aqueous [In(C3H4N2)2(OH)(H2O)3]²⁺, octahedral, singlet, ligand bound by 2 ring N, protonated at ring N ×2; ligand, in any protonation state: imidazole by B3LYP-D4/C-PCM with 12 explicit outer waters (remark: a structure keeps a stray imaginary mode) => mean bond length from In to the ligand's ring N 2.213 Å, mean bond length from In to hydroxide 2.129 Å, mean bond length from In to water 2.251 Å, number of hydrogen bonds donated to the outer waters 8, number of hydrogen bonds accepted from the outer waters 2